First-principles data

compound  space group  case  theory  remark  result
cubic TiN  Fm-3m  uniaxial tension along [100] superimposed on a constant hydrostatic pressure of 4 GPa, other stress components relaxed, stress and strain relative to the hydrostatic state  DFT-r2SCAN  not checked against measurements; approximate; only a few wavevectors were tested  Cauchy stress at the first lattice instability (soft-phonon type) 31.4 GPa; tensile engineering strain at first instability 8.2 %
cubic Ir  Fm-3m  uniaxial tension along [100] superimposed on a constant hydrostatic pressure of 8 GPa, other stress components relaxed, stress and strain relative to the hydrostatic state  DFT-r2SCAN  not checked against measurements; approximate; only a few wavevectors were tested  Cauchy stress at the first lattice instability (soft-phonon type) 45.4 GPa; tensile engineering strain at first instability 11.3 %
cubic Al  Fm-3m  uniaxial tension along [111] superimposed on a constant hydrostatic pressure of 8 GPa, other stress components relaxed, stress and strain relative to the hydrostatic state  DFT-r2SCAN  not checked against measurements; approximate; only a few wavevectors were tested  Cauchy stress at the first lattice instability (soft-phonon type) 18.0 GPa; tensile engineering strain at first instability 17.5 %
cubic RuAl  Pm-3m  (110) biaxial tension, equal in-plane strains, zero out-of-plane normal stress  DFT-r2SCAN  not checked against measurements; run without spin, though a magnetic state lies lower at the highest stress; approximate; only a few wavevectors were tested  Cauchy stress at the first lattice instability (soft-phonon type) 20.6 GPa; nominal biaxial strain at the first lattice instability 7.1 %
tetragonal WSi<sub>2</sub>  I4/mmm  C11b crystal, one-dimensional strain along the normal to (110), laterally clamped  DFT-r2SCAN  not checked against measurements; approximate; only a few wavevectors were tested  Cauchy stress at the first lattice instability (soft-phonon type) 35.1 GPa; tensile engineering strain at first instability 11.2 %
MoSi2  I4/mmm  C11b structure, in uniaxial strain normal to (001), lateral lattice held  DFT-r2SCAN  not checked against measurements; approximate; only a few wavevectors were tested  Cauchy stress at the first lattice instability (soft-phonon type) 34.1 GPa; tensile engineering strain at first instability 10.9 %
cubic NiAl  Pm-3m  (100) biaxial tension, equal in-plane strains, zero out-of-plane normal stress  DFT-r2SCAN  not checked against measurements; approximate; only a few wavevectors were tested  Cauchy stress at the first lattice instability (soft-phonon type) 14.9 GPa; nominal biaxial strain at the first lattice instability 7.6 %
Rh  Fm-3m  under a constant hydrostatic tension of 2 GPa, in tension along [111], other stresses relaxed, stress and strain counted from the hydrostatic state  DFT-r2SCAN  not checked against measurements; run without spin, though a magnetic state lies lower at the highest stress; approximate; only a few wavevectors were tested  Cauchy stress at the first lattice instability (soft-phonon type) 28.7 GPa; tensile engineering strain at first instability 8.9 %
AlN  P63mc  wurtzite structure, in shear on (10-10) along [0001], other stresses relaxed  DFT-r2SCAN  not checked against measurements; approximate; only a few wavevectors were tested  ideal strength (true stress, limited by elastic instability) 29.3 GPa; shear strain (engineering) at the first loss of stability 27.3 %